First-principles data

Tc2CdTe3 (space group I-4m2) by r2SCAN+rVV10 -> density 6.73 g/cm³, energy above competing phases 664 meV/atom, cohesive energy 3.35 eV/atom, states at Fermi level 0.82 per eV per atom